Computed values

According to PBEsol, Ba₂IrCuAl₄ [Amm2] (-2.4% biaxial strain in the (100) plane) has a calculated band gap of 0.0 eV.
According to r2SCAN+rVV10, Cr2TaMoC4 [P2/m] has a calculated band gap of 0.0 eV.
At the HSE06+D3(BJ) level, C4H6Se4 [P21/c] (remark: doubtful: the cell's symmetry or starting geometry may have kept it from a lower structure) shows a calculated band gap of 0.0 eV.
According to HSE06+D3, tetragonal CHN [I4mm] (at 4 GPa) has a calculated band gap of 7.7 eV.
According to LAK, V₅Ru₄Co [P4/mmm] has a calculated band gap of 0.0 eV.
According to r²SCAN, Hg₃Zn₃Se₄Te₂ [P3m1] (+1% biaxial strain in the (0001) plane) has a calculated band gap of 0.0 eV.
According to HSE06, InAl₃P₄ [Amm2] has a calculated band gap of 2.1 eV.
At the r²SCAN level, Hf₈Ru₃Pd [P4/mmm] shows a calculated band gap of 0.0 eV.
According to PBEsol, AgCuIn [P-6m2] (at 3 GPa) has a calculated band gap of 0.0 eV.
According to PBEsol, Al₂TaC₂ [Imm2] has a calculated band gap of 0.0 eV.
At the TM level, VRuMn2 [P4/mmm] (remark: not the ground state) shows a calculated band gap of 0.0 eV.
At the GW (G0W0@HSE06) level, Ag3LaAs2 [P-3m1] shows a calculated band gap of 0.2 eV.